Simulation summary

formula & space group & method & result \\
\hline
Al$_3$BAsP$_3$ & Cm, No. 8 & GGA-PBEsol & isotropic aggregate V$_P$ 7.586 km/s; polycrystalline transverse sound velocity 4.332 km/s; θ$_D$^el 540.3 K \\
Ge2SnSi2C3 & P1 & r²SCAN & average DOS within approximately ±0.4 eV of the Fermi level 0.081 states/eV per atom; energy of mixing ΔE$_{mix}$ (reference states: Ge$_2$Si$_3$C$_3$ and Ge$_2$Sn$_3$C$_3$, both in space group Pm) 32.15 meV atom⁻¹ \\